Simulation summary

Crystal & Symmetry & System & Theory & Remark & ΔE$_{sub}$ [eV] \\
\hline
In2AlN2P & Pm & Si substituting for P (next to 4 In), 1 in 4 & r2SCAN+SOC & doubtful: it includes the strain energy of another functional's geometry & 1.78 \\
ordered In₀.₅Ga₀.₂₅Al₀.₂₅N & P-42m & lead dopant on a gallium site, 1 in 4 & r2SCAN & - & 3.34 \\
Au$_{4}$Ca$_{3}$Y & Im$\bar{3}$m, No. 229 & Mg-for-Ca substitution, 1 in 12 & HSE06 & - & 0.50 \\
CdS$_{2}$Se$_{2}$Zn$_{3}$ & P$\bar{4}$m2, No. 115 & Te-for-S substitution, 1 in 8 & r2SCAN & - & 0.98 \\
O$_{6}$ScY$_{3}$ & R$\bar{3}$, No. 148 & Mn-for-Sc substitution (site 2 of 2), 1 in 4 & r2SCAN & doubtful: two programs disagree under PBEsol & 6.01 \\
Ag$_{2}$Au$_{2}$Sr & I4/mmm, No. 139 & Pb-for-Ag substitution, 1 in 10 & rev-vdW-DF2 & doubtful: it includes the strain energy of another functional's geometry & 0.21 \\
Al$_{5}$NiTi & R3m, No. 160 & Hf-for-Ti substitution, 1 in 4 & MACE-MPA-0 (machine-learned potential) & - & 0.28 \\
Ag$_{2}$NbPd$_{9}$ & P4/mmm, No. 123 & Pt-for-Pd substitution (site 1 of 4), 1 in 18 & r2SCAN & - & -0.38 \\
Cd$_{5}$MgS$_{4}$Te$_{2}$ & Cm, No. 8 & Cu-for-Cd substitution (site 3 of 5), 1 in 15 & r2SCAN & doubtful & 1.36 \\
Ga$_{3}$HfRh$_{4}$ & P4/mmm, No. 123 & Si-for-Ga substitution (site 2 of 3), 1 in 12 & r2SCAN+SOC & doubtful: it includes the strain energy of another functional's geometry & 0.41 \\
Cs$_{2}$F$_{5}$Mn & P4/mmm, No. 123 & Mg-for-Mn substitution, 1 in 4 & HSE06 & not the ground state & -0.76 \\
ordered In₀.₅Ga₀.₂₅Al₀.₂₅Sb & P-4m2 & boron dopant on a gallium site, 1 in 4 & PET-OMAD-S (machine-learned potential) & - & 1.83 \\
GeTaW & P31m, No. 157 & Zr-for-Ta substitution, 1 in 9 & HSE06 & - & -0.65 \\
AlCo$_{2}$Si$_{2}$ & P$\bar{3}$m1, No. 164 & Ge-for-Co substitution, 1 in 12 & AM05 & doubtful: it includes the strain energy of another functional's geometry & 3.26 \\
BeCdSe$_{2}$ & Pmn2$_{1}$, No. 31 & B-for-Be substitution, 1 in 8 & PBEsol & - & 3.47 \\
Br$_{6}$PoRb$_{2}$ & Fm$\bar{3}$m, No. 225 & Sb-for-Po substitution, 1 in 4 & LDA & doubtful: it includes the strain energy of another functional's geometry & -0.13 \\
Ca$_{2}$MgPd$_{3}$Sb$_{4}$ & P$\bar{4}$m2, No. 115 & Cd-for-Ca substitution, 1 in 8 & r2SCAN & - & 3.03 \\
Nb$_{3}$S$_{4}$ & P6$_{3}$/m, No. 176 & P-for-S substitution (6-fold site), 1 in 16 & PBEsol & - & 0.53 \\
Cu$_{4}$Ni$_{4}$Sr$_{3}$ & I$\bar{4}$2m, No. 121 & Cd-for-Cu substitution, 1 in 12 & r2SCAN & - & -0.30 \\
Ti2Sn & P63/mmc & Lu substituting for Sn, 1 in 12 & PBEsol & - & 2.38 \\
Mg3Sn2ZnO6 & Pm & Sb substituting for Sn (site 1 of 2), 1 in 4 & r2SCAN & doubtful: it includes the strain energy of another functional's geometry & 1.60 \\
CsCl-type AlRu & - & Mn-for-Al substitution, 1 in 16 & PBEsol & - & 1.11 \\
Ga$_{4}$Pd$_{4}$Y$_{3}$ & C2/m, No. 12 & Pb-for-Ga substitution, 1 in 12 & HSE06 & doubtful: it includes the strain energy of another functional's geometry & 0.95 \\
Hf3TaN4 & Pmm2 & Zr substituting for Hf (site 2 of 3), 1 in 12 & HSE06 & - & -0.20 \\
ordered Ga$_{0.75}$Al$_{0.25}$P & C222$_{1}$, No. 20 & In-for-Al substitution, 1 in 8 & r2SCAN+rVV10 & - & 0.91 \\
BNiRh$_{2}$Y & P2/m, No. 10 & O-for-B substitution, 1 in 6 & SOGGA & doubtful: it includes the strain energy of another functional's geometry & 1.77 \\
Na$_{6}$P$_{4}$W & P6$_{3}$mc, No. 186 & S-for-P substitution (7-fold site), 1 in 16 & SevenNet-0 (machine-learned potential) & - & -1.33 \\
SbSn$_{3}$Y$_{2}$ & I4$_{1}$/amd, No. 141 & Ge-for-Sn substitution (12-fold site), 1 in 12 & r2SCAN & - & 0.02 \\
AgCo$_{7}$ & P1, No. 1 & Cd-for-Ag substitution, 1 in 4 & PBEsol & - & -0.02 \\
NbPt$_{9}$Sc$_{2}$ & P4/mmm, No. 123 & Ir-for-Pt substitution (site 2 of 4), 1 in 18 & PET-OMat-S (machine-learned potential) & - & 0.70 \\
AlCMo$_{2}$ & R3m, No. 160 & Nb-for-Mo substitution (site 2 of 2), 1 in 14 & HSE06 & - & -0.97 \\
CaCl$_{6}$Li$_{2}$Mg & R3, No. 146 & Sb-for-Mg substitution, 1 in 4 & r2SCAN+D3(BJ)-ATM & - & 5.50 \\